First-principles data

With r2SCAN, we obtain for BaGd2PtO5 (space group P4/mbm) a formation energy relative to the convex hull of 0.0 meV atom⁻¹, a cohesive energy Ec of 6.23 eV/atom, a mass density of 9.31 g/cc and a ΔEf with SOC of -2.895 eV/atom. Calculations on orthorhombic calcium hafnate (CaHfO3) (space group Imma) with r2SCAN yield a formation energy relative to the convex hull of 25 meV atom⁻¹, a cohesive energy Ec of 7.02 eV/atom, a mass density of 6.88 g/cc and a ΔEf with SOC of -3.626 eV/atom. Experimentally, CaHfO3 (Pnma) has a formation enthalpy of -433 kcal/mol (298 K).